DFT results

compound  space group  case  theory  remark  result
monoclinic zirconia  P2_1/c  N–Ge complex (N(O)–Ge(Zr)), charge 0, spin 1/2, on the O site with 3 Zr at a mean 2.09 Å, about C1 symmetry, nucleus: N with 1 Ge at 1.93 Å and 2 Zr at 2.25 to 2.28 Å, part of the defect and with the most spin  DFT-HSE06  this charge is never the stable one  nitrogen-14 hyperfine interaction tensor eigenvalue closest to zero -13.9 MHz; intermediate-magnitude principal value of the ¹⁴N hyperfine tensor -14.2 MHz; principal ¹⁴N hyperfine coupling constant of largest magnitude 103 MHz; core-polarization contribution to the ¹⁴N isotropic hyperfine coupling constant -39.9 MHz
(NH2 + H)/AlN(10-10) at full coverage (one NH2 atop each surface Al, one H atop each surface N)  -  band of the wag of NH2 bonded to Hf (mixed with the rock of NH2 bonded to Hf; one mode per cell) at the reacting site before the step N-H* + N-Hf(NH2)3* → (N)2Hf(NH2)2* + NH3 (earlier: HfCl4 binds at N-H and loses Cl as HCl, then NH3 replaces the grafted group's Cl with NH2, releasing HCl (three times)), 0.9 nm² surface cell  DFT-PBEsol  not checked against measurements; another conformer than in r2SCAN+rVV10; less sure, as it couples to atoms that were held; rough, from few k-points  infrared intensity per cell, sum of the two in-plane polarizations 47 km/mol
C on Si's site near the interface of Al2O3 on 4H-SiC(0001)  -  1.0 Å into the 4H-SiC from interface 1, the Si face, (0001), of 4H-SiC against Al2O3, at a site bonded to 3 C + 1 O  DFT-HSE06  one site in one model; one charge is only metastable; includes a wider rearrangement of the stack; this method missed its lab check; includes rebonding  vertical (-1 → 0) level relative to the valence band maximum of 4H-SiC 1.88 eV; reorganisation energy released in charge state 0 after vertical charge transition from -1 1.78 eV; offset ΔQ of the potential energy minima in the configuration coordinate diagram, 0/-1 4.8 amu^½ Å
amorphous phase of In-Ga-Zn-O with 1:4:1 cation stoichiometry  -  O atom (bonded to 1 In and 2 Ga; 2.76 Å from the defect) at interstitial H (charge -1; as H on metal; nearest metals Zn at 1.6 Å, Ga at 1.8 Å, Ga at 2.4 Å, Ga at 2.8 Å and Ga at 2.9 Å)  HSE06 on r2SCAN geometries  such values missed their lab check; a learned potential made the glass; usually not the lowest form at this charge; includes a lasting rearrangement of the glass  nuclear quadrupole coupling constant C_Q of ¹⁷O 5.56 MHz
monoclinic hafnium oxide  P2_1/c  Zr–Lu complex (Zr(Hf)–Lu(Hf)), charge -1, atom: O with 1 Zr at 2.00 Å, 1 Hf at 2.09 Å and 1 Lu at 2.15 Å, 2.0 Å from the defect  HSE06 ΔSCF on r2SCAN geometries  such values missed their lab check  O 1s binding energy shift with respect to the corresponding site in the pristine bulk -0.56 eV; O 1s core-level binding energy shift relative to the average over O sites in the perfect crystal -0.82 eV
Ta(NMe2)5 adsorbed on fluorinated wurtzite ZnO(10-10), with 11.9 F per nm²  -  non-dissociative adsorption, θ = 0.50 nm⁻²  HSE06-D3//r2SCAN+rVV10  not checked against measurements; the gap nearly closes, so it's sensitive to the cell and method; the surface is metastable, as it has a lower form; a bond of the surface opens  adsorption energy (negative if bound) -2.05 eV
an extra Ir atom in amorphous SiO2 of ordinary density, built by bond switching  -  mean over cells' lowest sites  DD-PBE0 on r2SCAN geometries  not checked against measurements; the glass is a bond-switching model  ε(+3/+2) − Ev 1.31 eV; ε(+2/+1) − Ev 4.27 eV; ε(+1/0) − Ev 5.23 eV; ε(0/-1) − Ev 7.42 eV
tetragonal BaTiO3 (001) (space group P4mm) grown on SrO-terminated SrRuO3(001) and capped by SrO-terminated SrMoO3(001), in short circuit  -  17 cation planes thick, ending in TiO2, cubic perovskite SrRuO3 and cubic perovskite SrMoO3 strained to fit the film, abrupt single-domain model, polarized away from the top interface, reached by spontaneous reversal from the opposite polarity, at the interface that the polarization points toward  r2SCAN+rVV10  not checked against measurements  surface density of contacts between the film's Ti and the electrode's O 6.4 per nm²; smallest interatomic separation between film-side Ti and electrode-side O 1.82 angstrom; mean separation of film Ti and electrode O atoms in contact across the interface 1.82 angstrom; surface density of contacts between the film's O and the electrode's Sr 25.4 per nm²; smallest interatomic separation between film-side O and electrode-side Sr 2.84 angstrom; mean separation of film O and electrode Sr atoms in contact across the interface 2.84 angstrom
the aqueous cleavage of the Si-C bond of SiF3-C≡CH (a cluster model of a low-k film, as made or after a plasma) by OH⁻  -  3 further explicit waters, etchant at 1 mol/L, associative path  LC-ωPBE-D3(BJ)/SMD//B3LYP-D4  this method missed its lab check  ΔG‡(25 °C, largest rise from reactants or any earlier minimum) 96.4 kJ/mol; log10 of the Eyring rate constant per bond (s⁻¹) at 25 °C and 1 M etchant -4.1
Mg diffusion along the coincidence interface of Cu(111) with Ti(0001)  -  matched at 4:3 surface cells, rotated by 30°, Ti strained by -0.6% and -0.6%  DFT-r2SCAN  this method missed its lab check; an idealized interface  ΔE_seg (reference: most stable solute site in bulk Cu, negative = segregation favored) 0.00 eV
supported Al cluster (3 atoms) on clean TiO2(110) in the rutile structure  -  adsorbed without reacting with the surface  rev-vdW-DF2  the same calculation in r2SCAN+rVV10 missed its lab check; an atom lies within the surface; the lowest form lies wholly beneath the top layer; the two forms lie at unlike depths, so it's no preference of shape; depends on the slab's thickness  relative energy of the upright or heaped isomer with respect to the flat-lying isomer 2.27 eV
the gas-phase ion-pair formation e⁻ + SbMe2(tBu) → SbMe2⁻ + tBu⁺ + e⁻  -  -  ωB97M-V//ωB97X-D3(BJ)  not checked against measurements  thermochemical threshold at 0 K 7.93 eV
a shorted capacitor of wurtzite Al0.67Sc0.33N (0001) between Pt(111) electrodes  -  8 cation planes thick, ordered alloy with zigzag chains of the rarer cation, fcc Pt strained to fit the film, abrupt single-domain model, with Al in place of the metal of the electrode's first plane at its top interface, at the bottom electrode  RPBE on r2SCAN+rVV10 geometries  the same calculation in r2SCAN+rVV10 missed its lab check; an electrode reconstructed; includes any change in the interface's bonding  switching-induced shift of the electron injection barrier (P away from minus toward the electrode) -0.39 eV
reaction Cu(P(CH3)3)(acac)* → Cu(CH3C(O)CHC(CH2)O)(P(CH3)3)* + H* on Al/Cu-terminated θ-CuAl2(101)  -  acac: acetylacetonate  r2SCAN+rVV10//rev-vdW-DF2  the same calculation in rev-vdW-DF2 missed its lab check; only an estimate, as no saddle converged  barrier height from the adsorbed reactant to the transition state 0.72 eV; apparent activation energy relative to the gas-phase reactant -2.32 eV
MgO  Fm-3m  Al on Mg's site next to B on Mg's site, charge +1, spin 1/2, about Cs symmetry, nucleus: O with 1 B at 1.53 Å and 5 Mg at 2.09 to 2.38 Å, 1.53 Å from the atom with the most spin  DFT-HSE06  -  ¹⁷O hyperfine coupling (Axx + Ayy + Azz)/3 -62.6 MHz; uniaxial hyperfine constant b of the oxygen-17 nucleus (A∥ = a + 2b) -5.98 MHz; ¹⁷O quadrupole coupling constant -4.30 MHz; asymmetry parameter of the electric-field-gradient (EFG) tensor 0.06; local spin population from Voronoi analysis 0.043 electrons; integrated s spin density inside the atomic PAW sphere 0.006 electrons
(101) face of α-cristobalite (SiO2) bearing 4.9 single silanols (≡Si–OH) per square nanometre  -  reaction O-H* + Al(acac)3 → O-Al(acac)2* + Hacac (first ligand exchange), cell area 1.63 nm²  rev-vdW-DF2//r2SCAN+rVV10  not checked against measurements  energy change on reactant adsorption (adsorbed minus separated) -1.35 eV; energy of the separated products relative to the separated reactants -0.63 eV; relative energy of the adsorbed product state before desorption (separated reactants = 0) -1.27 eV; energy of desorption of the volatile reaction product 0.64 eV